First-principles data

At the DFT-HSE06 level, a Zr_{Ta} center in TaWMoCo9 (R3m, No. 160) (substituted fraction x = 1/4) shows a ΔE_sub of 0.11 eV.

According to DFT-r2SCAN, a Co_{Cu} center in Ti4Cu2O (Fd-3m, No. 227) (substituted fraction x = 1/8) has a ΔE_sub of -0.41 eV.

At the DFT-r2SCAN level, a Pb_{In} center in InGaAl2Sb4 (I-4, No. 82) (substituted fraction x = 1/5) (remark: doubtful) shows a ΔE_sub of 1.20 eV.

At the DFT-PBEsol level, an As_{Sn} center (6-fold site) in Ni3Sn2 (C2/m, No. 12) (substituted fraction x = 1/12) shows a ΔE_sub of 0.26 eV.

According to SOGGA, a Sr_{Rb} center in RbNaMg2P2 (P4mm, No. 99) (substituted fraction x = 1/8) (remark: doubtful: it includes the strain energy of another functional's geometry) has a ΔE_sub of -0.17 eV.

At the SG4 level, a Mg_{Bi} center in Ti6ZnBi (Pm-3, No. 200) (substituted fraction x = 1/4) (remark: doubtful: it includes the strain energy of another functional's geometry) shows a ΔE_sub of 1.58 eV.

At the r2SCAN+SOC level, a Zr_{Nb} center in SrNbIr (P4/nmm, No. 129) (substituted fraction x = 1/8) shows a ΔE_sub of -0.57 eV.

According to r2SCAN+D3(BJ), a Br_{S} center (site 1 of 8) in HfZr2SnS8 (P3m1, No. 156) (substituted fraction x = 1/24) (remark: doubtful) has a ΔE_sub of 0.29 eV.

According to DFT-r2SCAN, a Ta_{Hf} center in HfMn4In (F-43m, No. 216) (substituted fraction x = 1/4) has a ΔE_sub of 0.77 eV.

According to r2SCAN-L, vanadium replacing niobium in A15 Nb3Si (Pm-3n, No. 223) (substituted fraction x = 1/24) (remark: doubtful: it includes the strain energy of another functional's geometry) has a ΔE_sub of 0.12 eV.

According to DFT-r2SCAN, a Li_{Cu} center in L12 PdCu3 (Pm-3m, No. 221) (substituted fraction x = 1/24) has a ΔE_sub of -0.44 eV.

At the r2SCAN+rVV10 level, a Li_{Pt} center in 1T-platinum diselenide (substituted fraction x = 1/9) shows a ΔE_sub of 0.34 eV.